Simulation summary

Q: What does r²SCAN+U give for monoclinic FeVO₃ in P2₁/c?
A: The average electron effective mass is 11.00 mₑ.

Task: estimate the r²SCAN+rVV10 result for Y6PtTe3S2 in C2/m.
Answer: elastic shear modulus 42.0 GPa, elastic modulus 104 GPa, Poisson's ratio 0.24, density ρ 6.30 g/cm³, B 66.6 GPa and universal elastic anisotropy index 0.75

Q: What does DFT (r2SCAN) give for Fe2Pd3Cu in P4/mmm?
A: The imaginary part of the interband dielectric function at 3 eV is 13 and the imaginary part of the interband dielectric function at 5 eV is 5.6.

Task: estimate the DFT (r2SCAN) result for orthorhombic Sc₆Pt₅In in Cmmm.
Answer: V/N 18 Å³ per atom

Task: estimate the DFT (r2SCAN) result for tetragonal TiGaAl in I4₁/amd.
Answer: bulk modulus B0 117 GPa

Task: estimate the DFT (r2SCAN) result for rhombohedral Ir₂(SO₄)₃ in R3̄.
Answer: E_hull 0.0 meV per atom, cohesive energy 4.46 eV/atom, density ρ 5.22 g/cm³ and formation energy with SOC -1.106 eV/atom

Q: What does DFT (r2SCAN) give for tetragonal Y₄Mg₃ in I4/mmm?
A: The logarithmic volume derivative of the magnetic moment is -0.15 and the B is 41.4 GPa.

Q: What does DFT (r2SCAN) give for tetragonal LaTa₂Ru₃ in P4/mmm?
A: The absorption cross section per particle volume (C_abs/V) for a small sphere immersed in water, 400 to 700 nm is 9.1 μm²/μm³ and the absorption cross section per particle volume (C_abs/V) for a small sphere immersed in water, 700 to 1350 nm is 3.8 μm²/μm³.

Q: What does DFT (r2SCAN) give for Ca3La3Ni4 in Amm2 (remark: metallic, and in good metals electrons carry most of the heat)?
A: The Pugh's ratio B/G is 3.52, the longitudinal wave speed cL is 3.28 km s⁻¹, the shear wave velocity is 1.49 km s⁻¹, the vm is 1.68 km s⁻¹, the ΘD is 171 K and the amorphous limit of the lattice thermal conductivity is 0.41 W/(m K).

Task: estimate the r²SCAN+U result for triclinic Cu₅Cr₂O₁₀ in P1̄.
Answer: main component Vzz of the EFG tensor at Cr -7.27 ×10²¹ V/m², asymmetry parameter η of the Cr EFG tensor 0.50, Cr quadrupolar coupling constant CQ (absolute value) 26.4 MHz and highest zero-field quadrupole resonance frequency of the Cr nuclei 13.7 MHz

Task: estimate the DFT (r2SCAN) result for Li3Au in Fm-3m (remark: metallic, and in good metals electrons carry most of the heat).
Answer: Pugh's ratio B/G 3.60, longitudinal wave speed cL 2.91 km s⁻¹, shear wave velocity 1.31 km s⁻¹, vm 1.48 km s⁻¹, ΘD 177 K and amorphous limit of the lattice thermal conductivity 0.50 W/(m K)

Task: estimate the DFT (r2SCAN) result for orthorhombic SrRh₅P₃ in Cmcm.
Answer: shortest Rh–P bond length 2.21 Å and shortest Sr–P bond length 3.23 Å